Calculated properties

We ran derived from a search for surface states (r2SCAN) on ordered Ga0.5Al1.5O3 (space group R3, No. 146) (remark: may differ on a face or cut of like energy) and found that its fraction of the bulk semilocal band gap retained at the surface is 56 %.
When Cu2MgSiSe4 (space group I-42m, No. 121) is calculated with derived from a search for surface states (r2SCAN+rVV10), the fraction of the bulk semilocal band gap retained at the surface is 100 %.
When ordered Ga0.75Al0.25N (space group Cmc21, No. 36) is calculated with derived from a search for surface states (r2SCAN) (remark: may differ on a face or cut of like energy), the fraction of the bulk semilocal band gap retained at the surface is 82 %.
When Mg4InSbTe4 (space group Cm, No. 8) is calculated with derived from a search for surface states (r2SCAN) (remark: may differ on a face or cut of like energy), the fraction of the bulk semilocal band gap retained at the surface is 98 %.
When In3Ga3As2Se6 (space group Pm, No. 6) is calculated with derived from a search for surface states (r2SCAN+rVV10), the fraction of the bulk semilocal band gap retained at the surface is 5 %.
We ran derived from a search for surface states (r2SCAN) on Mg23ZnSb4As4N8 (space group Amm2) (remark: may differ on a face or cut of like energy) and found that its fraction of the bulk semilocal band gap retained at the surface is 100 %.
When Ca2BiI (space group R-3m) is calculated with derived from a search for surface states (r2SCAN+rVV10) (remark: may differ on a face or cut of like energy; a narrow gap among heavy atoms, without spin-orbit coupling), the fraction of the bulk semilocal band gap retained at the surface is 100 %.
When chalcopyrite MgSiAs2 (space group I-42d) is calculated with derived from a search for surface states (r2SCAN) (remark: may differ on a face or cut of like energy), the fraction of the bulk semilocal band gap retained at the surface is 71 %.